1. Rh(CF3C(O)CC(CF3)O)(CO)2(a) → Rh(CO)2(a) + CF3C(O)CC(CF3)O(a) on rhodium (111): harmonic transition-state theory on r2SCAN+rVV10//rev-vdW-DF2 (remark: the same calculation in rev-vdW-DF2 missed its lab check on barriers; the saddle has no imaginary mode on a rigid slab; the barrier may be far too high, as the path may not begin at the reactant's lowest pose; the slab's lower magnetic state isn't used) log10 of the forward rate constant in s⁻¹ (200 °C) 8.5, log10 of the forward rate constant in s⁻¹ (300 °C) 9.3, log10 of the forward rate constant in s⁻¹ (400 °C) 9.8
2. *CH3CH2OH → *CH3CH2O + *H on CO*-precovered Ru(0001), 9.8 CO* nm⁻², slab cell with a surface area of 1.02 nm²: harmonic transition-state theory on optB88-vdW//rev-vdW-DF2 (remark: the same calculation in rev-vdW-DF2 missed its lab check on clean surfaces' barriers; the barrier may be too high, as the path starts above the reactants' lowest state) log10 of the forward rate constant in s⁻¹ (200 °C) 3.3, log10 of the forward rate constant in s⁻¹ (300 °C) 5.1, log10 of the forward rate constant in s⁻¹ (400 °C) 6.3, log10 of the backward rate constant in s⁻¹ (300 °C, per site at unit coverages) 1.4
3. cyclo[CCCH2CH2CCCHCH](ads) + O(ads) → cyclo[CCCH2CHCCCHCH](ads) + OH(ads) on Ir(100): harmonic transition-state theory on rev-vdW-DF2 (remark: this method missed its lab check on barriers) log10 of the forward rate constant in s⁻¹ (200 °C, per site at unit coverages) 2.5, log10 of the forward rate constant in s⁻¹ (300 °C, per site at unit coverages) 4.3, log10 of the forward rate constant in s⁻¹ (400 °C, per site at unit coverages) 5.6, log10 of the backward rate constant in s⁻¹ (300 °C, per site at unit coverages) 3.5
4. decomposition of surface-bound MoI4 to surface-bound MoI3 and I on Mo(110) with 14.3 coadsorbed Zn atoms per nm², slab cell with a surface area of 1.12 nm²: harmonic transition-state theory on optB88-vdW//rev-vdW-DF2 (remark: the same calculation in rev-vdW-DF2 missed its lab check on clean surfaces' barriers; may be too fast, as any rise to the separated fragments isn't counted) log10 of the forward rate constant in s⁻¹ (200 °C) 9.2, log10 of the forward rate constant in s⁻¹ (300 °C) 9.8, log10 of the forward rate constant in s⁻¹ (400 °C) 10.2, log10 of the reaction probability per collision from the gas (300 °C) 0.0